Calculations on GaCrMoTe4 (No. 129) with r²SCAN+rVV10 yield a volume of 28 Å³/atom.